Calculated properties

At the optB88-vdW//rev-vdW-DF2 level, Ru(0001): AlH(acac)* -> AlH* + acac* (acac: acetylacetonate) (remark: the same calculation in rev-vdW-DF2 missed its lab check) shows an activation barrier from the adsorbed reactant of 1.46 eV. At the RPBE//rev-vdW-DF2 level, CNH₂* → CNH* + H* on Rh(111) shows an activation barrier from the adsorbed reactant of 1.53 eV. According to r²SCAN+rVV10//rev-vdW-DF2, the reaction Mo(CH2CHCHCH2)2* → Mo(CH2CHCHCH2)(CH2CHCCH2)* + H* on Mo(110) (remark: the same calculation in rev-vdW-DF2 missed its lab check; the barrier may be far too high, as the path may not begin at the reactant's lowest pose) has an activation barrier from the adsorbed reactant of 1.01 eV.